| Crystal | Space group | Case | Functional | Remark | Result |
|---|---|---|---|---|---|
| Fe4CoCuNi2 | P4/mmm | 1 + 1 superlattice | PBE | - | average DOS within approximately ±0.4 eV of the Fermi level 0.961 states/eV per atom; spin polarization ratio near the Fermi energy -48.66 %; largest on-site spin moment 2.634 Bohr magnetons |
| ordered In0.5Ga0.5Se | - | sheet, bilayer, parallel stacking, Se over In | PBE+D3(BJ) | doubtful | electron affinity 4.7 eV |
| ordered In0.5Ga0.5S | - | sheet, parallel-stacked bilayer, S on top of S | HSE06@PBE | doubtful | ionization energy 6.9 eV |
| HgZnSeS | P3m1 | superlattice, 3/3 stacking | MACE-MPA-0 (machine-learned potential) | - | atomic volume 25 Å³ per atom |